First-principles data

We ran r2SCAN+rVV10 on Pnma SrH2(001) on a P63mc ZnS(10-10) [4H polytype] substrate and found that its work of separation per unit area is 1.15 J/m^2, its smallest cross-interface atomic separation is 1.65 Å and its interface dipole potential step ΔV is -2.76 eV.
When I4/mcm Ba3TiS5(001) on F-43m ScNiBi(100) is calculated with r2SCAN+rVV10, the work of separation per unit area is 1.12 J/m^2, the smallest cross-interface atomic separation is 2.11 Å and the interface dipole potential step ΔV is -2.51 eV.
We ran r2SCAN+rVV10 on F-43m InAs(100) on a P63cm YInO3(10-10) substrate and found that its work of separation per unit area is 1.20 J/m^2, its smallest cross-interface atomic separation is 2.12 Å and its interface dipole potential step ΔV is 1.03 eV.
When R-3c LaAlO3(10-14) on a Cc Cu2SiSe3(010) substrate is calculated with r2SCAN+rVV10, the work of separation per unit area is 1.54 J/m^2, the smallest cross-interface atomic separation is 1.67 Å and the interface dipole potential step ΔV is -2.04 eV.